Q: What does r²SCAN give for CuZnS2(11-20) (#156) (film 9.4 angstroms in thickness)?
A: The electron work function is 6.02 eV.

Task: estimate the DFT-LDA result for Sc2Ni2Sn(100) (#127) (film 3.5 angstroms in thickness).
Answer: electron work function 2.92 eV

Q: What does r²SCAN give for the (001) surface of TiAu2 (I4/mmm) (16.9 Å film) (remark: doubtful)?
A: The electron work function is 5.08 eV.

Q: What does GGA-PBE give for fcc Pd(001) (film 7.7 angstroms in thickness)?
A: The electron work function is 4.94 eV.
Experiment gives Pd (Fm-3m) a work function of 4.99 eV (Richardson value, thermionic emission).

Task: estimate the RPBE result for YAl2Si2(11-20) (#164) (film 10.4 angstroms in thickness).
Answer: electron work function 3.88 eV

Q: What does GGA-PBE give for AgCuS2(010) (#14) (film 9.5 angstroms in thickness)?
A: The electron work function is 5.52 eV.

Q: What does PBE+rVV10L give for Ta2RuCo(110) (#123) (film 8.5 angstroms in thickness)?
A: The electron work function is 4.53 eV.

Task: estimate the vdW-DF-C09 result for PtPdGeSi(010) (#26) (film 12.2 angstroms in thickness).
Answer: electron work function 4.32 eV

Q: What does GGA-PBEsol give for the (11-20) surface of VC (P-6m2) (9.8 Å film)?
A: The electron work function is 3.82 eV.
Experiment gives VC (Fm-3m) a work function of 3.85 eV (298 K).

Q: What does GGA-PBEsol give for ordered W0.5Mo0.5(100) (#65) (film 7.9 angstroms in thickness)?
A: The electron work function is 4.16 eV.

Q: What does GGA-PBEsol give for Zr2Ir(101) (#140) (film 4.3 angstroms in thickness)?
A: The electron work function is 3.68 eV.

Task: estimate the r²SCAN result for S-phase MgCuAl2(010) (film 9.2 angstroms in thickness).
Answer: electron work function 3.64 eV

Q: What does GGA-PBE give for Ti2NbN3(010) (#71) (film 4.3 angstroms in thickness)?
A: The electron work function is 2.81 eV.

Task: estimate the GGA-PBEsol result for Fe2CoNi(110) (#123) (film 4.1 angstroms in thickness).
Answer: electron work function 4.89 eV

Task: estimate the GGA-PBEsol result for NiFe(100) (#5) (film 6.0 angstroms in thickness).
Answer: electron work function 5.05 eV

Q: What does optB86b-vdW give for hexagonal close-packed Sr(10-10) (film 7.2 angstroms in thickness)?
A: The electron work function is 2.70 eV.
In experiments on Sr (fcc, Fm-3m), the work function is 2.59 eV.

Q: What does GGA-PBEsol give for the (11-20) surface of gamma-MoC (P-6m2) (8.7 Å film)?
A: The electron work function is 4.11 eV.
When MoC (phase not stated) is measured, the work function is 3.8 eV.

Q: What does GGA-PBEsol give for a two-dimensional (2D) nanosheet of Hf2Zr2Te3S2Se3?
A: The electron work function is 5.10 eV.

Q: What does GGA-PBEsol give for rhombohedral Sb(0001) (#166) (film 14.7 angstroms in thickness)?
A: The electron work function is 4.25 eV.
In the lab, Sb (R-3m) shows a work function of 4.56 eV (approximate, photoelectric threshold).

Q: What does GGA-PBE give for the (100) surface of IrSnO4 (Cmmm) (13.3 Å film)?
A: The electron work function is 6.42 eV.

Task: estimate the RPBE result for the (100) surface of WP2 (C2/m) (14.8 Å film).
Answer: electron work function 4.54 eV

Task: estimate the GGA-PBEsol result for CoAgCu2Al6(11-20) (#156) (film 6.2 angstroms in thickness).
Answer: electron work function 4.60 eV

Task: estimate the GGA-PBEsol result for ScAuGe(100) (#129) (film 4.8 angstroms in thickness).
Answer: electron work function 3.82 eV

Task: estimate the revPBE result for a (110) film of TiN (about 9 Å thick).
Answer: electron work function 2.89 eV